Calculated properties

Calculations on a (110) slab of YTaO₄ (space group Pmn2₁) (9.7 Å film) with HSE06 (remark: doubtful: the cells may differ in a second way, such as a distortion that only some of them made, so their differences needn't come from the stated change) yield an average nearest-neighbor distance of 1.981 Å and a shortest interatomic distance of 1.823 Å. With r2SCAN, we obtain for a (001) slab of SrV₂O₆ (space group C2/c) (8.4 Å film) an average nearest-neighbor distance of 1.781 Å, a film thickness (nucleus to nucleus) of 7.759 Å and a shortest interatomic distance of 1.646 Å. Calculations on a (112̄0) slab of NaGeP (space group P6₃mc) (3.6 Å film) with HSE06 yield an average nearest-neighbor distance of 2.456 Å, a film thickness (nucleus to nucleus) of 1.882 Å and a shortest interatomic distance of 2.269 Å. With r2SCAN, we obtain for a (110) slab of Sr₅CaZn₄ (space group P4/mmm) (8.2 Å film) an average nearest-neighbor distance of 3.333 Å, a film thickness (nucleus to nucleus) of 5.745 Å and a shortest interatomic distance of 3.177 Å. Calculations on a (100) slab of Zr₂Co₂Au (space group P4/mbm) (3.4 Å film) with r2SCAN yield an average nearest-neighbor distance of 2.599 Å, a film thickness (nucleus to nucleus) of 2.030 Å and a shortest interatomic distance of 2.547 Å. Calculations on a (101̄0) slab of Pd₂AuAgSn₄ (space group P3̄m1) (10.8 Å film) with r2SCAN yield an average nearest-neighbor distance of 2.721 Å, a film thickness (nucleus to nucleus) of 9.399 Å and a shortest interatomic distance of 2.667 Å. With r2SCAN, we obtain for a (101̄0) slab of ZnTe (space group P6₃mc) (7.4 Å film) an average nearest-neighbor distance of 2.557 Å, a film thickness (nucleus to nucleus) of 6.690 Å and a shortest interatomic distance of 2.492 Å. With r2SCAN, we obtain for a (110) slab of Ba₃O (space group Cmme) (12.0 Å film) an average nearest-neighbor distance of 2.864 Å, a film thickness (nucleus to nucleus) of 11.13 Å and a shortest interatomic distance of 2.249 Å. With r2SCAN, we obtain for a (001) slab of Ru₂GeSi (space group P2₁) (4.8 Å film) an average nearest-neighbor distance of 2.430 Å, a film thickness (nucleus to nucleus) of 3.689 Å and a shortest interatomic distance of 2.365 Å. Calculations on a (110) slab of CuPtSb (space group F4̄3m) (12.9 Å film) with r2SCAN yield an average nearest-neighbor distance of 2.591 Å, a film thickness (nucleus to nucleus) of 11.17 Å and a shortest interatomic distance of 2.552 Å. Calculations on a slab cut parallel to the (100) plane of MgAgCu₂ (about 10 Å thick ({110} on the underlying tetragonal axes), with In for the outermost Ag) with PBEsol yield an average nearest-neighbor distance of 2.643 Å, a thickness between the outermost atoms of 8.321 Å and a nearest-neighbour separation between a substitutional atom and the host film of 2.710 Å. Calculations on a two-dimensional crystal of VPtSe₃Te (space group Pm) (2 layers) with r²SCAN+D3(BJ) yield an average nearest-neighbor distance of 2.483 Å, a thickness between the outermost atoms of 9.377 Å and an average interlayer spacing of 6.084 Å. Calculations on the (110) surface of WMn2Ga (space group P4/mmm) (6.3 Å film) with PBEsol yield an average nearest-neighbor distance of 2.497 Å, a film thickness (nucleus to nucleus) of 4.902 Å and a shortest interatomic distance of 2.456 Å. Calculations on a (112̄0) slab of InAlAs₂ (space group P3m1) (16.6 Å film) with HSE06 yield an average nearest-neighbor distance of 2.492 Å, a film thickness (nucleus to nucleus) of 15.31 Å and a shortest interatomic distance of 2.415 Å. With r2SCAN, we obtain for the (100) surface of BaAg2GaGe (space group P4/nmm) (4.5 Å film) an average nearest-neighbor distance of 2.708 Å, a film thickness (nucleus to nucleus) of 2.824 Å and a shortest interatomic distance of 2.512 Å. With r2SCAN, we obtain for the (010) surface of Au3GaSn (space group P21/m) (8.4 Å film) an average nearest-neighbor distance of 2.620 Å, a film thickness (nucleus to nucleus) of 7.066 Å and a shortest interatomic distance of 2.550 Å. Calculations on a (110) slab of RhNiCuGa (space group F4̄3m) (8.2 Å film) with r2SCAN yield an average nearest-neighbor distance of 2.484 Å, a film thickness (nucleus to nucleus) of 6.409 Å and a shortest interatomic distance of 2.435 Å. With r2SCAN, we obtain for a (100) slab of Au₄GaSnSb₂ (space group I4/mmm) (14.0 Å film) an average nearest-neighbor distance of 2.731 Å, a film thickness (nucleus to nucleus) of 11.47 Å and a shortest interatomic distance of 2.644 Å. Calculations on the (100) surface of Mg6AgAl (space group I4/mmm) (4.5 Å film) with r2SCAN yield an average nearest-neighbor distance of 2.881 Å, a film thickness (nucleus to nucleus) of 2.837 Å and a shortest interatomic distance of 2.745 Å. Calculations on a (100) slab of HfPt₂Cu (space group I4/mmm) (7.9 Å film) with r2SCAN yield an average nearest-neighbor distance of 2.741 Å, a film thickness (nucleus to nucleus) of 6.122 Å and a shortest interatomic distance of 2.695 Å. With r2SCAN, we obtain for a (110) slab of Hf₂NbGa (space group P4/mmm) (4.9 Å film) an average nearest-neighbor distance of 2.785 Å, a film thickness (nucleus to nucleus) of 2.649 Å and a shortest interatomic distance of 2.744 Å. Calculations on a (100) slab of CaCuAl (space group Pnma) (10.5 Å film) with r2SCAN yield an average nearest-neighbor distance of 2.636 Å, a film thickness (nucleus to nucleus) of 9.690 Å and a shortest interatomic distance of 2.403 Å. With r2SCAN, we obtain for a (112̄0) slab of Hf₄C₃ (space group R3̄m) (4.9 Å film) an average nearest-neighbor distance of 2.182 Å, a film thickness (nucleus to nucleus) of 3.155 Å and a shortest interatomic distance of 2.105 Å. Calculations on a (100) slab of In₅N₂P₂Sb (space group I4̄m2) (3.9 Å film) with PBEsol yield an average nearest-neighbor distance of 2.266 Å, a film thickness (nucleus to nucleus) of 8.378 Å and a shortest interatomic distance of 2.036 Å. With r2SCAN, we obtain for the (10-11) surface of Sc4HfAl2 (space group R-3m) (12.3 Å film) an average nearest-neighbor distance of 2.846 Å, a film thickness (nucleus to nucleus) of 11.65 Å and a shortest interatomic distance of 2.748 Å. Calculations on a (11-20) film of Ru2Co2NiAl5 (about 8 Å thick (on the ordered crystal's own axes), with Si for the outermost Al) with PBEsol yield an average nearest-neighbor distance of 2.432 Å, a thickness between the outermost atoms of 6.122 Å and a nearest-neighbour separation between a substitutional atom and the host film of 2.401 Å. Calculations on a (100) slab of Ta₂AuAl (space group I4/mmm) (7.8 Å film) with r2SCAN yield an average nearest-neighbor distance of 2.708 Å, a film thickness (nucleus to nucleus) of 5.753 Å and a shortest interatomic distance of 2.656 Å. Calculations on a (100) slab of Ir₈Cu (space group I4/mmm) (4.0 Å film) with r2SCAN yield an average nearest-neighbor distance of 2.521 Å, a film thickness (nucleus to nucleus) of 2.492 Å and a shortest interatomic distance of 2.444 Å. Calculations on a (110) slab of ZrPd₅In₄ (space group P4/mmm) (9.4 Å film) with r2SCAN yield an average nearest-neighbor distance of 2.760 Å, a film thickness (nucleus to nucleus) of 7.447 Å and a shortest interatomic distance of 2.684 Å. With r2SCAN, we obtain for a (100) slab of SrMgIn₃ (space group I4̄m2) (7.0 Å film) an average nearest-neighbor distance of 3.035 Å, a film thickness (nucleus to nucleus) of 5.306 Å and a shortest interatomic distance of 2.873 Å. Calculations on a (010) slab of Ba₃Zn₂P₄ (space group C2/m) (4.3 Å film) with r2SCAN yield an average nearest-neighbor distance of 2.540 Å, a film thickness (nucleus to nucleus) of 2.734 Å and a shortest interatomic distance of 2.144 Å. With r2SCAN, we obtain for a (110) slab of Nb₅Cr₄Fe (space group P4/mmm) (8.6 Å film) an average nearest-neighbor distance of 2.642 Å, a film thickness (nucleus to nucleus) of 6.692 Å and a shortest interatomic distance of 2.559 Å.